First-principles data

| Compound | Symmetry | Case | Theory | Remark | Result |
|---|---|---|---|---|---|
| Li2PdAl intermetallic | #216 | - | r²SCAN | not checked against measurements | Li-s fraction of the projected DOS at the Fermi energy 7 %; percentage Li p character of the projected density of states at the Fermi level 5 %; Pd-s fraction of the projected DOS at the Fermi energy 4 %; percentage Pd p character of the projected density of states at the Fermi level 4 %; Pd-d fraction of the projected DOS at the Fermi energy 18 %; Al-s fraction of the projected DOS at the Fermi energy 5 % |
| AuCu3-type YSn3 | #221 | - | r²SCAN | not checked against measurements | Y-s fraction of the projected DOS at the Fermi energy 2 %; percentage Y p character of the projected density of states at the Fermi level 1 %; Y-d fraction of the projected DOS at the Fermi energy 25 %; Sn-s fraction of the projected DOS at the Fermi energy 13 %; percentage Sn p character of the projected density of states at the Fermi level 57 %; Sn-d fraction of the projected DOS at the Fermi energy 2 % |
| CaCu2Ge2 | I4/mmm | - | r²SCAN | not checked against measurements | Ca-s fraction of the projected DOS at the Fermi energy 2 %; percentage Ca p character of the projected density of states at the Fermi level 1 %; Ca-d fraction of the projected DOS at the Fermi energy 7 %; Cu-s fraction of the projected DOS at the Fermi energy 3 %; percentage Cu p character of the projected density of states at the Fermi level 5 %; Cu-d fraction of the projected DOS at the Fermi energy 19 % |
| Hf2PbC | P63/mmc | - | r²SCAN | not checked against measurements | percentage C p character of the projected density of states at the Fermi level 4 % |
| alpha′-Ag3In | #221 | - | r²SCAN | not checked against measurements | Ag-s fraction of the projected DOS at the Fermi energy 18 %; percentage Ag p character of the projected density of states at the Fermi level 10 %; Ag-d fraction of the projected DOS at the Fermi energy 14 %; In-s fraction of the projected DOS at the Fermi energy 9 %; percentage In p character of the projected density of states at the Fermi level 49 % |
| yttrium rhodium germanide (Y2Rh3Ge) | #166 | - | r²SCAN | not checked against measurements | Ge-s fraction of the projected DOS at the Fermi energy 1 %; percentage Ge p character of the projected density of states at the Fermi level 12 % |
| CuAuSn intermetallic | #139 | - | r²SCAN | not checked against measurements | Sn-s fraction of the projected DOS at the Fermi energy 8 %; percentage Sn p character of the projected density of states at the Fermi level 48 % |
| rock-salt TiC | - | - | r²SCAN | not checked against measurements | percentage Ti p character of the projected density of states at the Fermi level 1 %; Ti-d fraction of the projected DOS at the Fermi energy 48 %; percentage C p character of the projected density of states at the Fermi level 51 % |
| ZrCo3B2 | P6/mmm | - | r²SCAN | not checked against measurements; the lattice has imaginary phonons at 295 K in one or more functionals | percentage B p character of the projected density of states at the Fermi level 10 % |
| Au2ScAl | Fm-3m | - | r²SCAN | not checked against measurements; the lattice has imaginary phonons at 295 K in one or more functionals | Sc-s fraction of the projected DOS at the Fermi energy 2 %; percentage Sc p character of the projected density of states at the Fermi level 1 %; Sc-d fraction of the projected DOS at the Fermi energy 45 %; Al-s fraction of the projected DOS at the Fermi energy 2 %; percentage Al p character of the projected density of states at the Fermi level 26 %; Au-s fraction of the projected DOS at the Fermi energy 5 % |
| CaPd2P2 | I4/mmm | - | r²SCAN | not checked against measurements | P-s fraction of the projected DOS at the Fermi energy 4 %; percentage P p character of the projected density of states at the Fermi level 41 %; P-d fraction of the projected DOS at the Fermi energy 1 % |
| AuIn2 | Fm-3m | - | r²SCAN | not checked against measurements | Au-s fraction of the projected DOS at the Fermi energy 3 %; percentage Au p character of the projected density of states at the Fermi level 5 %; Au-d fraction of the projected DOS at the Fermi energy 9 %; In-s fraction of the projected DOS at the Fermi energy 23 %; percentage In p character of the projected density of states at the Fermi level 60 %; In-d fraction of the projected DOS at the Fermi energy 1 % |
| fcc Ir | #225 | - | r²SCAN | not checked against measurements | Ir-s fraction of the projected DOS at the Fermi energy 3 %; percentage Ir p character of the projected density of states at the Fermi level 2 %; Ir-d fraction of the projected DOS at the Fermi energy 95 % |
| MgAl2 | I41/amd | - | r²SCAN | not checked against measurements | Mg-s fraction of the projected DOS at the Fermi energy 11 %; percentage Mg p character of the projected density of states at the Fermi level 7 %; Mg-d fraction of the projected DOS at the Fermi energy 1 %; Al-s fraction of the projected DOS at the Fermi energy 19 %; percentage Al p character of the projected density of states at the Fermi level 59 %; Al-d fraction of the projected DOS at the Fermi energy 3 % |
| MoPt | Pmma | - | r²SCAN | not checked against measurements | Mo-s fraction of the projected DOS at the Fermi energy 1 %; percentage Mo p character of the projected density of states at the Fermi level 2 %; Mo-d fraction of the projected DOS at the Fermi energy 60 %; Pt-s fraction of the projected DOS at the Fermi energy 1 %; percentage Pt p character of the projected density of states at the Fermi level 2 %; Pt-d fraction of the projected DOS at the Fermi energy 33 % |
| cubic Laves phase Al2Lu | Fd-3m | - | r²SCAN | not checked against measurements | Lu-s fraction of the projected DOS at the Fermi energy 4 %; percentage Lu p character of the projected density of states at the Fermi level 2 %; Lu-d fraction of the projected DOS at the Fermi energy 56 %; Al-s fraction of the projected DOS at the Fermi energy 3 %; percentage Al p character of the projected density of states at the Fermi level 34 %; Al-d fraction of the projected DOS at the Fermi energy 1 % |
| TiNi2Cu intermetallic | #59 | with lattice parameters ordered a < b | r²SCAN | not checked against measurements | Cu-s fraction of the projected DOS at the Fermi energy 3 %; percentage Cu p character of the projected density of states at the Fermi level 3 %; Cu-d fraction of the projected DOS at the Fermi energy 7 % |
| Heusler LiAg2In | #225 | - | r²SCAN | not checked against measurements | Li-s fraction of the projected DOS at the Fermi energy 4 %; percentage Li p character of the projected density of states at the Fermi level 3 %; Ag-s fraction of the projected DOS at the Fermi energy 9 %; percentage Ag p character of the projected density of states at the Fermi level 7 %; Ag-d fraction of the projected DOS at the Fermi energy 11 %; In-s fraction of the projected DOS at the Fermi energy 7 % |
| cubic Laves phase Al2La | - | - | r²SCAN | not checked against measurements | La-s fraction of the projected DOS at the Fermi energy 2 %; percentage La p character of the projected density of states at the Fermi level 3 %; La-d fraction of the projected DOS at the Fermi energy 43 %; La f-orbital share of the projected density of states at the Fermi level 5 %; Al-s fraction of the projected DOS at the Fermi energy 3 %; percentage Al p character of the projected density of states at the Fermi level 43 % |
| magnesium aluminum silicide (MgAlSi) | #62 | - | r²SCAN | not checked against measurements | Si-s fraction of the projected DOS at the Fermi energy 9 %; percentage Si p character of the projected density of states at the Fermi level 19 %; Si-d fraction of the projected DOS at the Fermi energy 3 % |
| fcc Ag | - | - | r²SCAN | not checked against measurements | Ag-s fraction of the projected DOS at the Fermi energy 53 %; percentage Ag p character of the projected density of states at the Fermi level 30 %; Ag-d fraction of the projected DOS at the Fermi energy 17 % |
| Zr2Ni2Sn | P4/mbm | - | r²SCAN | not checked against measurements; the lattice has imaginary phonons at 295 K in one or more functionals | Zr-s fraction of the projected DOS at the Fermi energy 4 %; percentage Zr p character of the projected density of states at the Fermi level 2 %; Zr-d fraction of the projected DOS at the Fermi energy 51 %; Ni-s fraction of the projected DOS at the Fermi energy 3 %; percentage Ni p character of the projected density of states at the Fermi level 6 %; Ni-d fraction of the projected DOS at the Fermi energy 25 % |
| B2 IrAl | #221 | - | r²SCAN | not checked against measurements | Ir-s fraction of the projected DOS at the Fermi energy 3 %; percentage Ir p character of the projected density of states at the Fermi level 4 %; Ir-d fraction of the projected DOS at the Fermi energy 75 %; percentage Al p character of the projected density of states at the Fermi level 17 % |
| B2 OsSi | - | - | r²SCAN | not checked against measurements | Si-s fraction of the projected DOS at the Fermi energy 23 %; percentage Si p character of the projected density of states at the Fermi level 15 %; Si-d fraction of the projected DOS at the Fermi energy 1 %; Os-s fraction of the projected DOS at the Fermi energy 3 %; percentage Os p character of the projected density of states at the Fermi level 15 %; Os-d fraction of the projected DOS at the Fermi energy 42 % |